We ran r2SCAN+rVV10 on r2SCAN geometries on one impact of a neutral 75 eV Ar atom on bare Mo(110) (incident along the normal, aimed at a point 0.1 Å from the middle of the widest gap between the top atoms, on a line that passes 1.56 Å from Mo at the top and 1.72 Å from Mo at the top, slab at 0 K, at the moment of the greatest force on the projectile) (remark: not checked against measurements; one trajectory, not a mean) and found that its potential energy (relative to the slab at rest and the projectile far away) is 44.73 eV.
We ran RPBE on r2SCAN geometries on one impact of a neutral 15 eV Ar atom on free sheet of graphene (incident along the normal, aimed at a point 0.1 Å from the highest C atom, on a line that passes 0.10 Å from C at the top and 1.36 Å from C at the top, slab at 0 K, at the moment of the greatest force on the projectile) (remark: not checked against measurements; one trajectory, not a mean) and found that its potential energy (relative to the slab at rest and the projectile far away) is 8.73 eV.
We ran r2SCAN on one impact of a neutral 35 eV Ar atom on clean Si0.5Ge0.5(100) with the p(2×2) buckled-dimer reconstruction (θi = 0°, aim point 0.1 Å off the centre of the largest gap between the top atoms, impact parameters 0.51 Å to Ge (2.9 Å below the top) and 1.52 Å to Ge (4.3 Å below the top), T = 0 K, at the instant of maximum force on the projectile) (remark: not checked against measurements; one trajectory, not a mean) and found that its potential energy (relative to the slab at rest and the projectile far away) is 21.07 eV.
When one impact of a neutral 50 eV Ar atom on low-cristobalite SiO2(101) carrying 4.9 non-geminal silanols per nm², with 2.5 HCl per nm² added (incident along the normal, aimed at a point 0.1 Å from the highest Si atom, on a line that passes 1.16 Å from H 0.5 Å above the top and 0.81 Å from O 0.1 Å below the top, slab at 0 K, at the moment of the greatest force on the projectile) is calculated with RPBE on r2SCAN geometries (remark: not checked against measurements; one trajectory, not a mean), the potential energy (relative to the slab at rest and the projectile far away) is 12.47 eV.
When one impact of a neutral 50 eV Ar atom on fluorinated (-111)-oriented surface of monoclinic-phase HfO2 with fluorine at 18.3 atoms per square nanometre (normal-incidence trajectory aimed 0.1 Å off the highest atom (F), 0.08 Å from F at height 1.8 Å above the top and 0.69 Å from top-level Hf, slab at 0 K, at the moment the force on the projectile is greatest) is calculated with RPBE on r2SCAN geometries (remark: not checked against measurements; one trajectory, not a mean), the potential energy (relative to the slab at rest and the projectile far away) is 23.22 eV.
When one impact of a neutral 5 eV Cl atom on Si(100)-(2×1) surface with all dimers doubly occupied by Cl (one per dimer atom) (normal-incidence trajectory, lateral offset 1.91 Å from Si (1.2 Å below top) and 0.14 Å from Si (2.5 Å below top), T = 0 K, evaluated when the force on the projectile is greatest) is calculated with RPBE on r2SCAN geometries (remark: not checked against measurements; one trajectory, not a mean), the potential energy (relative to the slab at rest and the projectile far away) is 2.92 eV.
We ran r2SCAN+rVV10 on r2SCAN geometries on one impact of a neutral 50 eV Ar atom on clean (111)-oriented copper surface (θi = 55° from the normal, impact parameters b1 = 1.26 Å and b2 = 0.38 Å (both top-layer Cu), Ts = 0 K, at F_max on the projectile) (remark: not checked against measurements; one trajectory, not a mean) and found that its potential energy (relative to the slab at rest and the projectile far away) is 12.82 eV.
We ran r2SCAN on one impact of a neutral 25 eV He atom on clean (100)-oriented tungsten surface (normal incidence, impact line 0.55 Å from a top W atom and 1.49 Å from another W atom 1.5 Å below the top, slab at 0 K, at peak force on the projectile) (remark: not checked against measurements; one trajectory, not a mean) and found that its potential energy (relative to the slab at rest and the projectile far away) is 18.53 eV.
When one impact of a neutral 4 eV Xe atom on clean (111)-oriented platinum surface (θi = 45° from the normal, impact parameters b1 = 1.61 Å and b2 = 0.84 Å (both top-layer Pt), Ts = 0 K, at F_max on the projectile) is calculated with r2SCAN+rVV10 on r2SCAN geometries (remark: not checked against measurements; one trajectory, not a mean), the potential energy (relative to the slab at rest and the projectile far away) is 1.06 eV.
We ran r2SCAN+rVV10 on r2SCAN geometries on one impact of a neutral 25 eV Kr atom on clean (100) surface of TiN (incidence along the surface normal, lateral distance 1.08 Å to an N at the top and 1.12 Å to a Ti 0.2 Å below the top, slab temperature 0 K, at peak projectile force) (remark: not checked against measurements; one trajectory, not a mean) and found that its potential energy (relative to the slab at rest and the projectile far away) is 11.85 eV.
When one impact of a neutral 25 eV Ne atom on clean β-Si3N4 (0001) surface after reconstruction (perpendicular impact, aimed 1.78 Å laterally from a N atom 0.8 Å beneath the top and 0.46 Å from a Si atom 1.9 Å beneath the top, 0 K slab, at the instant of greatest force on the projectile) is calculated with RPBE on r2SCAN geometries (remark: not checked against measurements; one trajectory, not a mean), the potential energy (relative to the slab at rest and the projectile far away) is 16.16 eV.
When one impact of a neutral 25 eV Ar atom on bare MgO(100) (incident along the normal, aimed at a point 0.1 Å from the middle of the widest gap between the top atoms, on a line that passes 1.40 Å from O at the top and 1.45 Å from Mg at the top, slab at 0 K, at the moment of the greatest force on the projectile) is calculated with r2SCAN+rVV10 on r2SCAN geometries (remark: not checked against measurements; one trajectory, not a mean), the potential energy (relative to the slab at rest and the projectile far away) is 11.45 eV.